| compound | system | functional | remark | result |
|---|---|---|---|---|
| elementary step H₂O* → OH* + H* on O-covered Mo(110) with 8.0 preadsorbed O atoms per nm² | 1.12 nm² cell | RPBE//rev-vdW-DF2 | the barrier may be too high, as the path starts above the reactants' lowest state | activation barrier from the adsorbed reactant 0.92 eV; reverse activation barrier from the separately adsorbed products 1.52 eV; energy of the transition state less that on the clean surface, both relative to the gas 0.39 eV |
| *RuH(PF₃)₄ → *Ru(PF₃)₄ + *H over Ru(0001) | - | RPBE//rev-vdW-DF2 | a bond is so stretched that an adsorbate may be little more than its pieces; the barrier may be too low, as DFT didn't follow the whole path | activation barrier from the adsorbed reactant 0.43 eV |
| the reaction HCO* → CH* + O* on Mo/Si-terminated tetragonal MoSi2(110) | - | rev-vdW-DF2 | this method missed its lab check | activation barrier from the adsorbed reactant 0.46 eV |
| surface dissociation step CH₃C(CH)CH₂* + * → CH₃C(CH)CH* + H* on Al/Sc-terminated Al₃Sc(111) | - | r2SCAN+rVV10//rev-vdW-DF2 | the same calculation in rev-vdW-DF2 missed its lab check | activation barrier from the adsorbed reactant 0.48 eV |
| RuF₅* → RuF₄* + F* on the Al-terminated RuAl(100) surface | - | optB88-vdW//rev-vdW-DF2 | the same calculation in rev-vdW-DF2 missed its lab check; it probably has a faster way to split | activation barrier from the adsorbed reactant 0.62 eV; energy of the transition state relative to the gas-phase reactant -8.57 eV |
| surface dissociation step NH₂* + * → NH* + H* on N/Ti-terminated TiN(100) | - | optB88-vdW//rev-vdW-DF2 | the same calculation in rev-vdW-DF2 missed its lab check | activation barrier from the adsorbed reactant 1.65 eV |
| the reaction SiOC(CH3)(CHC(CH3)(O))* → acac* + Si* on Co/Si-terminated CoSi(100) | acac: acetylacetonate | optB88-vdW//rev-vdW-DF2 | the same calculation in rev-vdW-DF2 missed its lab check | activation barrier from the adsorbed reactant 0.81 eV |
| the reaction NH2N* → NH2* + N* on Rh(111) | - | rev-vdW-DF2 | this method missed its lab check | activation barrier from the adsorbed reactant 0.81 eV |
| C₂H₄(ads) → 2 CH₂(ads) on NbSi₂(10-12) with Si termination | - | rev-vdW-DF2 | this method missed its lab check | activation barrier from the adsorbed reactant 0.95 eV; energy of the transition state relative to the gas-phase reactant -0.21 eV |
| MoO(HCl)NCl* → MoONCl* + HCl* on the Mo/N-terminated β-Mo₂N(001) surface | - | optB88-vdW//rev-vdW-DF2 | the same calculation in rev-vdW-DF2 missed its lab check; a bond is so stretched that an adsorbate may be little more than its pieces | activation barrier from the adsorbed reactant 0.31 eV |
| the reaction CH3C(CH2)NC(CH3)N* → CH3C(CH2)N* + CH3CN* on Cu(111) | - | RPBE//rev-vdW-DF2 | - | activation barrier from the adsorbed reactant 1.45 eV |
| surface dissociation step CH₂C* + * → CHC* + H* on Al/Co-terminated CoAl(110) | - | optB88-vdW//rev-vdW-DF2 | the same calculation in rev-vdW-DF2 missed its lab check | activation barrier from the adsorbed reactant 0.95 eV |
| the reaction CH3CN* → CH3C* + N* on Ir(111) | - | r2SCAN+rVV10//rev-vdW-DF2 | the same calculation in rev-vdW-DF2 missed its lab check | activation barrier from the adsorbed reactant 0.92 eV; energy of the transition state relative to the gas-phase reactant -0.68 eV |
| the reaction CH2C(CH)N* → CHC(CH)N* + H* on Si-terminated CoSi2(111) | - | r2SCAN+rVV10//rev-vdW-DF2 | the same calculation in rev-vdW-DF2 missed its lab check | activation barrier from the adsorbed reactant 0.95 eV |
| elementary step *SiClN(C(CH₃)(NCH(CH₃)₂))(CH(CH₃)₂) → *SiN(C(CH₃)(NCH(CH₃)₂))(CH(CH₃)₂) + *Cl on the Ni/Si termination of NiSi(111) | - | RPBE//rev-vdW-DF2 | the surface itself rearranges | activation barrier from the adsorbed reactant 0.40 eV |
| the reaction SiCl3I* → SiCl3* + I* on Si-terminated TaSi2(10-12) | - | RPBE//rev-vdW-DF2 | the reactant is unbound in this method, so this means little | activation barrier from the adsorbed reactant 0.43 eV |